DFT-r2SCAN gives monoclinic NiCr5S8 (P2/m) (calculated at 600 K) a cubic forces at classical thermal displacements percent of harmonic of 23, a four phonon percent of heat carrying phonons scattering of 10 and a tunnelling percent of conductivity of 12. DFT-r2SCAN predicts that cubic BiRhSe (P213) (calculated at 600 K) has a cubic forces at classical thermal displacements percent of harmonic of 21, a four phonon percent of heat carrying phonons scattering of 6 and a tunnelling percent of conductivity of 2. DFT-r2SCAN predicts that monoclinic Ca2GaSbO6 (P21/c) (calculated at 300 K) has a cubic forces at classical thermal displacements percent of harmonic of 15, a four phonon percent of heat carrying phonons scattering of 8 and a tunnelling percent of conductivity of 9. DFT-r2SCAN gives monoclinic La3Si2O8Cl (C2/c) (calculated at 300 K) a cubic forces at classical thermal displacements percent of harmonic of 14, a four phonon percent of heat carrying phonons scattering of 14 and a tunnelling percent of conductivity of 27.